Crystal & System & Method & Remark & Result \\
\hline
α-cristobalite SiO$_{2}$(101) with 4.9 Q3 silanols (single Si-OH) per nm² & reaction O-Ta(NMe2)4* + H → O-Ta(NMe2)3(NMeCH2)* + H2 (hydrogen abstraction by a radical; following O-H* + Ta(NMe2)5 → O-Ta(NMe2)4* + HNMe2; the grafted Ta is bonded to one O of the surface), 1.63 nm² surface cell & r2SCAN+rVV10 & not checked against measurements & adsorption energy prior to reaction, negative for binding -0.08 eV; E(separated products) − E(separated reactants) -0.81 eV; reaction energy from separated reactants to adsorbed products, before desorption -0.84 eV; desorption energy of the volatile product 0.03 eV \\
H-terminated Si(110) except at the reaction site & reaction H2O(g) → OH* + H* (dissociative adsorption) at two bonded surface atoms (bare Si and bare Si), 1.25 nm² surface cell & HSE06-D3(BJ)//r2SCAN+rVV10 with a ωB97M-V cluster correction & not checked against measurements & adsorption energy prior to reaction, negative for binding -0.97 eV; reaction energy from separated reactants to product -2.87 eV \\
otherwise hydrogen-covered 4H-SiC(11$\bar{2}$0) & reaction H(g) + CH3* → CH2* + H2(g) (abstraction by a radical) at a surface Si atom, H on an adjacent C, 1.07 nm² surface cell & ωB97M-V//r2SCAN+rVV10 & not checked against measurements & adsorption energy prior to reaction, negative for binding 0.01 eV; E(separated products) − E(separated reactants) -0.10 eV \\
(100)-oriented Si$_{0.5}$Ge$_{0.5}$ with every surface dimer passivated as Si–OH and Ge–H, on alternate sides of the dimer row & etch step (*Ge)(*GeH)(*Si)Si(OH) + HCl(g) → (*Ge)(*GeH)(*Si)SiCl + H2O(g) (HCl replacing OH), initial d(Si–O) = 1.66 Å, d(Si–Si) = 2.36 Å, d(Si–Ge) = 2.40 and 2.47 Å at the reacting Si, 1.66 Å bond cleaved, 1.22 nm² supercell & RPBE//r2SCAN+rVV10 & not checked against measurements; one random arrangement of the alloy & pre-reaction adsorption energy (negative = favorable) -0.15 eV; net energy change from isolated reactants to isolated products -0.23 eV; reaction energy from separated reactants to adsorbed products -0.10 eV; E$_{des}$ of the gaseous product -0.14 eV \\
clean a-InGaZnO$_{4}$ & etch step *In + *OH + HF(g) → *In-F + H2O(g) (HF turning OH into H2O, with its F going to In; once the site has reacted with 1 HF), 1.16 nm² surface cell & HSE06-D3(BJ)//r2SCAN+rVV10 & not checked against measurements; one patch of a glass that a learned potential made & pre-reaction adsorption energy, negative for a bound state -0.39 eV; energy of reaction between the separated reactants and the separated products 0.01 eV; reaction energy from the separated reactants to the adsorbed products, before desorption -0.32 eV; energy to desorb the gaseous product 0.33 eV \\
β-Si3N4(0001) with 6.0 NH2 and 6.0 NH per nm² & etch step (*N)2(*NH)SiCl + HF(g) → (*N)2SiClF···*NH2 (HF adding across the Si-N back bond (to *NH)), 1.50 nm² cell & r2SCAN+rVV10 & not checked against measurements & pre-reaction adsorption energy (negative = favorable) -0.76 eV; product energy relative to the separated reactants 0.17 eV; reaction energy E$_{rxn}$ of product formation at the best site located, referenced to infinitely separated reactants 0.12 eV \\
bare Mo(110) facet & reaction BH3 → BH2* + H* (dissociative adsorption), 1.12 nm² surface cell & RPBE//r2SCAN+rVV10 & not checked against measurements & adsorption energy prior to reaction, negative for binding -2.43 eV; reaction energy from separated reactants to product -2.33 eV; E$_{rxn}$ at the most stable site found (product vs. separated reactants) -2.63 eV \\
Ge(111) with every top Ge atom bearing a single Cl & etch step H(g) → H (on its neighbour Ge), with none of the surface's bonds parted (the first reaction of H• near the Ge-Ge back bond of (*Ge)3GeCl), 1.25 nm² surface cell & HSE06-D3(BJ)//r2SCAN+rVV10 with a ωB97M-V cluster correction & not checked against measurements & pre-reaction adsorption energy, negative for a bound state 0.00 eV \\
hydroxylated (0001) surface of α-Al$_{2}$O$_{3}$ with a bridging OH density of 15.3 nm⁻² & reaction O-H* + SiH(NMe2)3 → O-SiH(NMe2)2* + HNMe2 (first ligand exchange), 1.37 nm² surface cell & HSE06-D3(BJ)//r2SCAN+rVV10 & not checked against measurements; a more strongly bound state lies off this path & adsorption energy prior to reaction, negative for binding -0.81 eV \\
bare Cu(111) & etch step CH3Cl(g) → CH3 (on 3 Cu) + Cl (on 3 Cu) (CH3Cl breaking its C-Cl bond), 0.88 nm² cell & rev-vdW-DF2//r2SCAN+rVV10 & not checked against measurements & pre-reaction adsorption energy, negative for a bound state -0.30 eV; reaction energy relative to the separated reactants -1.10 eV \\
bare silicon (001) wafer surface, 2×1 reconstructed & reaction AsH3(g) → AsH2* + H* (dissociative adsorption; AsH2 goes to the Si atom and H to the P atom) at the two atoms of one dimer (bare Si and bare P), 2.36 nm² surface cell & rev-vdW-DF2//r2SCAN+rVV10 & not checked against measurements; the adsorbed state is at another site & adsorption energy prior to reaction, negative for binding -0.79 eV \\